First-principles data

r2SCAN on r2SCAN+rVV10 geometries run on unsupported 6-cation-layer Hf0.5Zr0.5O2 (010) slab cleaved from the antipolar Pbca phase, indexed on a 10.0 × 5.2 × 5.1 Å cell, Hf and Zr in alternate planes, with 2 H2O taken up on each face per 51 Å² cell (remark: not checked against measurements) finished: excess energy over the bulk monoclinic (P21/c) polymorph and free H2O molecules at 0 K = 151.7 meV per cation, energy of the parent bulk crystal relative to the bulk monoclinic (P21/c) phase = 40.9 meV per cation
r2SCAN on r2SCAN+rVV10 geometries run on t-ZrO2 (101) slab in vacuum (P42/nmc, 5 cation layers), indexed on a 3.6 × 3.6 × 5.2 Å cell, with 2 H2O taken up on each face per 45 Å² cell (remark: not checked against measurements) finished: excess energy over the bulk monoclinic (P21/c) polymorph and free H2O molecules at 0 K = 158.1 meV per cation, energy of the parent bulk crystal relative to the bulk monoclinic (P21/c) phase = 79.8 meV per cation